## amorphous mixed oxide of indium, gallium and zinc in the atomic proportions 3:1:2, In atom (bonded to 6 O at 2.06 to 2.41 Å), quenched structure 1, no defects
r²SCAN results
remark: such values missed their lab check, which had only other elements; a learned potential made the glass
¹¹⁵In quadrupolar coupling constant C_Q: 261 MHz
asymmetry parameter η of the electric field gradient tensor: 0.69